PBEsol on HSE06 geometries predicts that Ca on Zr's site next to Si on Zr's site in monoclinic ZrO2 in P21/c (charge -1, spin 1/2, about C1 symmetry, nucleus: Zr with 7 O at 2.03 to 2.24 Å, 2.22 Å from the atom with the most spin) (remark: this charge is never the stable one; the isotropic part is numerically unsure by about 3 MHz; the isotropic part lacks core polarization) has a ⁹¹Zr isotropic hyperfine coupling constant of 6.49 MHz.
DD-PBE0 on HSE06 geometries gives a carbon–tungsten defect pair (C_{O}–W_{Hf}) in ordered Hf0.5Zr0.5O2 in Pc (polar orthorhombic phase, Hf and Zr in alternate (001) planes, charge -1, spin 1/2, on the O site with 1 Hf and 2 Zr at a mean 2.11 Å, about C1 symmetry, nucleus: Zr with 6 O at 2.05 to 2.25 Å and 1 C at 2.22 Å, 3.17 Å from the atom with the most spin) (remark: hardly checked against measurements for such a metal; the isotropic part is numerically unsure by about 3 MHz; the isotropic part lacks core polarization) a ⁹¹Zr isotropic hyperfine coupling constant of 8.97 MHz.